We ran r2SCAN on CuPd<sub>9</sub>Sb<sub>2</sub> (space group P4/mmm, #123) and found that its Im ε<sub>inter</sub> at ħω = 0.5 eV is 62, its Im ε<sub>inter</sub> at ħω = 0.75 eV is 59, its Im ε<sub>inter</sub> at ħω = 1 eV is 66, its Im ε<sub>inter</sub> at ħω = 1.25 eV is 57, its Im ε<sub>inter</sub> at ħω = 1.5 eV is 40 and its Im ε<sub>inter</sub> at ħω = 2 eV is 26.
When Au<sub>2</sub>La<sub>3</sub>Sb<sub>3</sub> (space group P6<sub>3</sub>/mmc, #194) is calculated with r2SCAN+rVV10, the cell volume per atom is 29 A^3/atom.
We ran r2SCAN on Sr<sub>10</sub>Si<sub>6</sub>F (space group I-42m, #121) and found that its closest Si–Si contact distance is 2.43 Å, its first-neighbor distance r(Sr–F) is 2.49 Å and its first-neighbor distance r(Sr–Si) is 3.24 Å.
When SrMgAg2 (space group P63/mmc) is calculated with r2SCAN, the modulus of rigidity (G) is 17.4 GPa, the Young's modulus (Y) is 44.9 GPa, the Poisson's ratio σ is 0.29, the theoretical density is 5.21 g/cm3, the bulk modulus under hydrostatic loading is 32.6 GPa and the universal anisotropy index (5G_V/G<sub>R</sub> + K<sub>V</sub>/K<sub>R</sub> − 6) is 0.38.
When RuMg<sub>5</sub> (space group C2/m, #12) is calculated with r2SCAN, the first-neighbor distance r(Mg–Ru) is 2.69 Å and the closest Mg–Mg contact distance is 2.94 Å.
When ScMgLiBr<sub>6</sub> (space group P-31c, #163) is calculated with r2SCAN+rVV10 shifted to the HSE06 gap, the threshold energy for direct absorption of 1 per micrometer is 4.38 eV, the theoretical absorption onset energy minus bandgap is 0.10 eV, the threshold energy for direct absorption of 10 per micrometer is 4.52 eV, the coefficient of direct absorption for 589 nm light is 0.00 per μm and the ideal solar conversion efficiency of a 0.5 micron thick PV cell without phonon-assisted absorption is 0.0 %.
We ran r2SCAN+rVV10 on triclinic TlUH2Cl8 (space group No. 2) and found that its per-atom electron population of the occupied Tl(6s) states is 2.0, its band center ε_6s − E<sub>VBM</sub> of occupied Tl states is -3.25 eV, its per-atom electron population of the occupied Tl(6p) states is 0.6, its per-atom electron population of the occupied U(6d) states is 2.5, its per-atom electron population of the occupied U(5f) states is 2.7 and its band center ε_5f − E<sub>VBM</sub> of occupied U states is -1.24 eV.
We ran r2SCAN on RhScCa<sub>2</sub>O<sub>6</sub> (space group P2<sub>1</sub>/c, #14) and found that its C11 is 250 GPa, its C12 is 138 GPa, its C13 is 105 GPa, its C22 is 273 GPa, its C23 is 102 GPa and its C33 is 295 GPa.